First-principles data

P63mc GaN containing 2.7×10²¹ cm⁻³ of Hf_Ga substitutional defects (6.25% of Ga sites), neutral dopants in a periodic supercell, undoped r2SCAN lattice parameters, without SOC
functional: TASK on r²SCAN geometries
remark: the same calculation in HSE06 missed its lab check; the Fermi level is uncertain
Fermi level above the valence band edge: 4.818 eV
rise of the absorption edge: 2.162 eV

R3m phase of InGaZnO4 with tungsten impurities occupying 4% of the gallium lattice sites (4.9×10²⁰ per cm³), Ga/Zn layer-ordered crystal, charge-neutral dopants repeated periodically, cell at the pristine-host r2SCAN lattice, dopant site 3m, spin-orbit omitted
functional: TASK on r²SCAN geometries
remark: the same calculation in HSE06 missed its lab check; another form is close in energy, and other methods may prefer it
Fermi level above the valence band edge: 3.382 eV
rise of the absorption edge: 0.718 eV
optical effective mass of the electrons: 0.373 m_e
unscreened plasma energy: 1.35 eV

diamond (Fd-3m) with Sb on 3.12% of the C sites (5.5×10²¹ cm⁻³), periodic array of neutral dopants, at the undoped r2SCAN lattice, no spin-orbit coupling
functional: LAK on r²SCAN geometries
remark: the same calculation in HSE06 missed its lab check; the Fermi level is uncertain
Fermi level above the valence band edge: 4.676 eV

Zn2SnO4 (P4122) with 25% of the Sn sites occupied by Sb (3.1×10²¹ cm⁻³), neutral dopants in a periodic supercell, undoped r2SCAN lattice parameters, without SOC
functional: TASK on r²SCAN geometries
remark: the same calculation in HSE06 missed its lab check
Fermi level above the valence band edge: 4.155 eV
rise of the absorption edge: 1.260 eV
optical effective mass of the electrons: 0.673 m_e
unscreened plasma energy: 2.51 eV

P63mc ZnO containing 2.6×10²¹ cm⁻³ of Ti_Zn substitutional defects (6.25% of Zn sites), neutral dopant superlattice, lattice fixed at the undoped r2SCAN value, Cs site, without SOC
functional: HSE06 on r²SCAN geometries
remark: this method missed its lab check; another form is close in energy, and other methods may prefer it
Fermi level above the valence band edge: 4.089 eV
rise of the absorption edge: 1.801 eV
optical effective mass of the electrons: 0.547 m_e
unscreened plasma energy: 2.58 eV

P63mc InN containing 2.0×10²¹ cm⁻³ of Se_N substitutional defects (6.25% of N sites), neutral dopants in a periodic supercell, undoped r2SCAN lattice parameters, without SOC
functional: LAK on r²SCAN geometries
remark: the same calculation in HSE06 missed its lab check
Fermi level above the valence band edge: 2.320 eV
rise of the absorption edge: 2.232 eV
optical effective mass of the electrons: 0.562 m_e
unscreened plasma energy: 2.22 eV

Zn2SnO4 (P4122) with substitutional Mo_Zn on 3.12% of Zn sites, 7.7×10²⁰ /cm³, neutral dopant in a periodic supercell, site coordinated by 6 O, undoped r2SCAN lattice parameters, without SOC
functional: LAK on r²SCAN geometries
remark: the same calculation in HSE06 missed its lab check
Fermi level above the valence band edge: 3.217 eV
rise of the absorption edge: 0.944 eV
optical effective mass of the electrons: 0.407 m_e
unscreened plasma energy: 1.62 eV

Zn2SnO4 (P4122) with 6.25% of the O sites occupied by F (3.1×10²¹ cm⁻³), supercell with periodic neutral dopants, first shell 3 Zn and 1 Sn, lattice vectors of the undoped host (r2SCAN), local symmetry 1, scalar-relativistic (no SOC)
functional: LAK on r²SCAN geometries
remark: the same calculation in HSE06 missed its lab check; another form is close in energy, and other methods may prefer it; the Fermi level is uncertain
Fermi level above the valence band edge: 3.880 eV
rise of the absorption edge: 1.615 eV

BP:Si (F-43m, [Si] = 2.7×10²¹ cm⁻³, 6.25% of the B sublattice), neutral dopants in a periodic supercell, undoped r2SCAN lattice parameters, without SOC
functional: r2SCAN
remark: the same calculation in HSE06 missed its lab check; the Fermi level is uncertain
Fermi level above the valence band edge: 1.764 eV

MgZnO2 (Pmc2₁) containing 6.6×10²⁰ cm⁻³ Ce dopants on Mg sites (Ce occupancy of 3.12% of the Mg sites), ordered alloy phase, periodic dopants in the neutral charge state, undoped r2SCAN lattice vectors, spin-orbit effects omitted
functional: LAK on r²SCAN geometries
remark: the same calculation in HSE06 missed its lab check
Fermi level above the valence band edge: 3.578 eV
rise of the absorption edge: 0.728 eV
optical effective mass of the electrons: 0.458 m_e
unscreened plasma energy: 1.41 eV

InAlP2 (P-4m2) with Te on 3.12% of the P sites (6.8×10²⁰ cm⁻³), ordered alloy, periodic array of neutral dopants, at the undoped r2SCAN lattice, no spin-orbit coupling
functional: LAK on r²SCAN geometries
remark: the same calculation in HSE06 missed its lab check; the sampled k-points may miss some valleys
Fermi level above the valence band edge: 2.541 eV
optical effective mass of the electrons: 0.462 m_e
unscreened plasma energy: 1.42 eV

AlAs:Si (F-43m, [Si] = 1.4×10²¹ cm⁻³, 6.25% of the Al sublattice), neutral dopants in a periodic supercell, undoped r2SCAN lattice parameters, without SOC
functional: TASK on r²SCAN geometries
remark: the same calculation in HSE06 missed its lab check; the Fermi level is uncertain
Fermi level above the valence band edge: 2.776 eV

ZnSe:Cl (F-43m, [Cl] = 1.4×10²¹ cm⁻³, 6.25% of the Se sublattice), neutral dopants in a periodic supercell, undoped r2SCAN lattice parameters, without SOC
functional: r2SCAN
remark: the same calculation in HSE06 missed its lab check; the sampled k-points may miss some valleys
Fermi level above the valence band edge: 3.147 eV
rise of the absorption edge: 1.423 eV
optical effective mass of the electrons: 0.421 m_e
unscreened plasma energy: 2.12 eV

Ce-doped In2O3 (Ia-3, 9.5×10²⁰ cm⁻³, 3.12% of In sites substituted), periodic supercell, dopant charge state q = 0, site next to 6 O, undoped r2SCAN cell parameters, site point group 2, SOC not included
functional: r2SCAN
remark: the same calculation in HSE06 missed its lab check; another form is close in energy, and other methods may prefer it; dopant states pin the Fermi level, so the carrier count is an estimate
Fermi level above the valence band edge: 2.537 eV
rise of the absorption edge: 0.897 eV

rutile GeO2:Sb (P42/mnm) with Sb_Ge on 6.25% of Ge sites, 2.2×10²¹ cm⁻³, neutral dopants in a periodic supercell, undoped r2SCAN lattice parameters, without SOC
functional: TASK on r²SCAN geometries
remark: the same calculation in HSE06 missed its lab check
Fermi level above the valence band edge: 4.641 eV
rise of the absorption edge: 1.573 eV
optical effective mass of the electrons: 0.570 m_e
unscreened plasma energy: 2.33 eV

cubic BN (F-43m) containing 1.3×10²¹ cm⁻³ substitutional Sn on B sites (1.56% site fraction), neutral dopants in a periodic supercell, undoped r2SCAN lattice parameters, without SOC
functional: HSE06 on r²SCAN geometries
remark: this method missed its lab check
Fermi level above the valence band edge: 6.124 eV
optical effective mass of the electrons: 0.418 m_e
unscreened plasma energy: 2.09 eV

3C-SiC (F-43m) with Se on 3.12% of the C sites (1.5×10²¹ cm⁻³), periodic array of neutral dopants, at the undoped r2SCAN lattice, no spin-orbit coupling
functional: r2SCAN
remark: the same calculation in HSE06 missed its lab check; the Fermi level is uncertain
Fermi level above the valence band edge: 2.349 eV